LaLuO3 (lanthanum lutetium oxide) (space group P3m1, No. 156), shear strain of +2.25% between the [0001] and [1-100] directions; PBE; wavenumber of the lowest-lying optical phonon at the Brillouin zone centre (negative if imaginary): 92.44 cm⁻¹; average high-frequency dielectric constant: 4.500
PbSi5 (space group C2/m, No. 12); PET-OMat-S (machine-learned potential); wavenumber of the lowest-lying optical phonon at the Brillouin zone centre (negative if imaginary): 39.53 cm⁻¹
Bi2Sn2SeTe4 (space group Cm, No. 8); PET-MAD-S 1.6 (machine-learned potential); wavenumber of the lowest-lying optical phonon at the Brillouin zone centre (negative if imaginary): -69.60 cm⁻¹
trigonal tellurium, biaxial ε_∥ = +1.2%, (0001) plane; LDA; wavenumber of the lowest-lying optical phonon at the Brillouin zone centre (negative if imaginary): 83.72 cm⁻¹
InB3N3P (space group Pmm2, No. 25); GFN1-xTB (tight binding) (remark: doubtful: it relaxed to a cell whose proportions differ from the given one's by over 8%); wavenumber of the lowest-lying optical phonon at the Brillouin zone centre (negative if imaginary): -273.1 cm⁻¹
layered lithium cobalt oxide (space group R-3m, No. 166), biaxial ε_∥ = -1.5%, (11-20) plane; BLYP; wavenumber of the lowest-lying optical phonon at the Brillouin zone centre (negative if imaginary): 226.6 cm⁻¹
dhcp cobalt (space group P6_3/mmc, No. 194); PBEsol; wavenumber of the lowest-lying optical phonon at the Brillouin zone centre (negative if imaginary): 117.0 cm⁻¹
AlTaO4 (aluminum tantalate) (space group Cmmm, No. 65), shear strain of +3.6% between the [100] and [001] directions; WC; wavenumber of the lowest-lying optical phonon at the Brillouin zone centre (negative if imaginary): 98.17 cm⁻¹